Computed values

compound	space group	method	result
V3Tc2Al	#65	DFT (r2SCAN)	elastic shear modulus 96 GPa; Young's modulus 249 GPa
Lu4Pd3	#139	DFT (r2SCAN)	mass density 11.23 g/cm³; E_compound − E_competing phases 40 meV/atom; energy of cohesion 5.02 eV per atom; electronic DOS g(EF) 0.67 per eV per atom